Calculated properties

La8O4Se3S5 (P1) / PBEsol / La<sub>2</sub>OSe<sub>2</sub>–La<sub>2</sub>OS<sub>2</sub> mixing energy (P21/c endmembers as reference): 9.646 meV per atom